DFT results

the gas-phase dissociation GaCl2(OPh)⁻ → GaCl2 + OPh⁻ by ωB97M-V//ωB97X-D3(BJ) (remark: not checked against measurements) → fragmentation energy at 0 K 2.56 eV
dissociation of Mo(PH3)⁻ into Mo⁻ and PH3 in the gas phase by ωB97M-V//ωB97X-D3(BJ) (remark: not checked against measurements; the ion is at best metastable) → fragmentation energy at 0 K -0.10 eV
gas-phase dissociation CoCp(C2H4)⁺ → CoCp + C2H4⁺ by ωB97M-V//ωB97X-D3(BJ) (remark: not checked against measurements) → fragmentation energy at 0 K 5.21 eV
gas-phase dissociation Nb(NtBu)H⁻ → Nb(NtBu)⁻ + H by ωB97M-V//ωB97X-D3(BJ) (remark: not checked against measurements; a ground state's spin is unsure) → fragmentation energy at 0 K 2.77 eV
gas-phase dissociation Si(O)Me⁺ → SiO + CH3⁺ by ωB97M-V//ωB97X-D3(BJ) (remark: not checked against measurements) → fragmentation energy at 0 K 2.50 eV
Cl atom loss from gas-phase TiF3Cl⁻ to give TiF3⁻ by ωB97M-V//ωB97X-D3(BJ) (remark: not checked against measurements) → fragmentation energy at 0 K 5.05 eV
CF2Br2⁻(g) → CFBr2(g) + F⁻(g) by ωB97M-V//ωB97X-D3(BJ) (remark: not checked against measurements) → fragmentation energy at 0 K 2.71 eV
the gas-phase dissociation IrCp(C2H4)2⁺ → Ir(C2H4)2 + Cp⁺ by ωB97M-V//ωB97X-D3(BJ) (remark: not checked against measurements) → fragmentation energy at 0 K 5.07 eV
F atom loss from gas-phase AsHF⁻ to give AsH⁻ by ωB97M-V//ωB97X-D3(BJ) (remark: not checked against measurements) → fragmentation energy at 0 K 4.40 eV
gas-phase dissociation InMe2F⁻ → InMe2⁻ + F by ωB97M-V//ωB97X-D3(BJ) (remark: not checked against measurements) → fragmentation energy at 0 K 4.62 eV
gas-phase dissociation WEtCl5⁺ (rearranged) → WCl5 + C2H5⁺ by ωB97M-V//ωB97X-D3(BJ) (remark: not checked against measurements) → fragmentation energy at 0 K 1.67 eV
ZrF4⁻ + C2H4 dissociation channel of gas-phase ZrF4(C2H4)⁻ by ωB97M-V//ωB97X-D3(BJ) (remark: not checked against measurements) → fragmentation energy at 0 K 0.92 eV
gas-phase dissociation n-C6H14⁺ → nBu + C2H5⁺, parent molecule: hexane by ωB97M-V//ωB97X-D3(BJ) (remark: not checked against measurements) → fragmentation energy at 0 K 1.85 eV
dissociation of W(CO)(PH3)⁺ into W(PH3) and CO⁺ in the gas phase by ωB97M-V//ωB97X-D3(BJ) (remark: not checked against measurements; a ground state's spin is unsure) → fragmentation energy at 0 K 9.49 eV
the gas-phase dissociation NFBr⁺ → NF + Br⁺ by ωB97M-V//ωB97X-D3(BJ) (remark: not checked against measurements) → fragmentation energy at 0 K 2.74 eV
the gas-phase dissociation TiCl3(NC4H8)⁻ → TiCl2(NC4H8) + Cl⁻, ligand: pyrrolidino by ωB97M-V//ωB97X-D3(BJ) (remark: not checked against measurements) → fragmentation energy at 0 K 2.69 eV